Q: What does scalar-relativistic r2SCAN give for a single gas-phase pair of neutral As and Bi atoms (lowest-energy spin-unrestricted solution found)?
A: The expectation value of the S² operator with the atoms 1.4 Å apart is 0.00, the expectation value of the S² operator with the atoms 1.5 Å apart is 0.00, the expectation value of the S² operator with the atoms 1.6 Å apart is 0.00, the expectation value of the S² operator with the atoms 1.8 Å apart is 0.00, the expectation value of the S² operator with the atoms 2 Å apart is 0.00 and the expectation value of the S² operator with the atoms 2.2 Å apart is 0.00.

Task: estimate the PBEsol on rescaled r2SCAN geometries result for interstitial H (Hᵢ) diffusion in tungsten (Im3̄m, No. 229) (remark: the same calculation in r2SCAN missed its lab check on activation energies).
Answer: migration barrier for 3D diffusion without ZPE correction 0.21 eV and activation energy for three-dimensional migration including r2SCAN zero-point energy 0.17 eV

Q: What does r2SCAN+rVV10 give for a 4-atom aluminum nucleus on the clean TiN(100) surface (lowest-energy flat-lying configuration)?
A: The minimum Al-Al interatomic distance in the cluster is 2.85 Å, the distance to the nearest surface N atom is 1.96 Å, the overall charge state of the cluster from Bader charge analysis is 1.42 e, the sum of the Hirshfeld spin moments of the cluster atoms is 0.0 μB and the adhesion energy of the cluster to the support, without cluster relaxation energy (positive = attractive) is 7.78 eV.

Task: estimate the optB88-vdW//rev-vdW-DF2 result for the reaction Rh(MeCp)* → Rh(cyclo[C(CH2)CHCHCHCH])* + H* on Rh(211) (remark: the same calculation in rev-vdW-DF2 missed its lab check).
Answer: Ea from the adsorbed reactant 0.62 eV